DFT results

[r2SCAN, with independent particles] Ti3Mn in #225, gap: HSE06, wavelength: 365, period: 100, width: 30, height: 200: refractive index n of the film at 365 nm = 3.45, k_film(365 nm) = 2.98
[r2SCAN+U with the gap of HSE06, with independent particles] Cu6Mn9O20 in #12, gap: HSE06, wavelength: 365, period: 100, width: 30, height: 150: refractive index n of the film at 365 nm = 2.16, k_film(365 nm) = 0.97
[r2SCAN+rVV10 with the gap of G₀W₀@r2SCAN, with independent particles] zinc-blende indium(III) antimonide in #216, gap: G0W0, wavelength: 365, period: 100, width: 30, height: 150: refractive index n of the film at 365 nm = 3.95, k_film(365 nm) = 1.86
[PBEsol, with independent particles] Sc2Ir6B in #225, gap: HSE06, wavelength: 365, period: 100, width: 30, height: 150: refractive index n of the film at 365 nm = 3.43, k_film(365 nm) = 3.34
[r2SCAN, with independent particles] niobium(IV) telluride in #186, gap: HSE06, wavelength: 365, period: 100, width: 30, height: 225: refractive index n of the film at 365 nm = 3.96, k_film(365 nm) = 2.06
[PBEsol, with independent particles] BaNb7O9 in #123, gap: HSE06, wavelength: 365, period: 100, width: 30, height: 150: refractive index n of the film at 365 nm = 1.85, k_film(365 nm) = 1.91
[r2SCAN, with independent particles] LaB3O6 in C2/c, gap: own, wavelength: 365, pitch: 164, height: 292: refractive index n of the film at 365 nm = 1.85, k_film(365 nm) = 0.00
[r2SCAN, with independent particles] Mn6AlSi in #12, gap: HSE06, wavelength: 365, period: 100, width: 30, height: 150: refractive index n of the film at 365 nm = 2.43, k_film(365 nm) = 2.69
[PBEsol, with independent particles] BaPtBi in P-6m2, gap: HSE06, wavelength: 365, period: 100, width: 30, height: 150: refractive index n of the film at 365 nm = 2.37, k_film(365 nm) = 2.04
[PBEsol, with independent particles] SrCaTl in Pnma, gap: HSE06, wavelength: 365, period: 100, width: 30, height: 150: refractive index n of the film at 365 nm = 1.36, k_film(365 nm) = 2.05
[PBEsol, with independent particles] Ta6Fe16Si7 in #225, gap: HSE06, wavelength: 365, period: 100, width: 30, height: 150: refractive index n of the film at 365 nm = 2.33, k_film(365 nm) = 3.29
[r2SCAN, with independent particles] Mn4Co5Ga in #166, gap: HSE06, wavelength: 365, period: 100, width: 30, height: 150: refractive index n of the film at 365 nm = 2.93, k_film(365 nm) = 3.33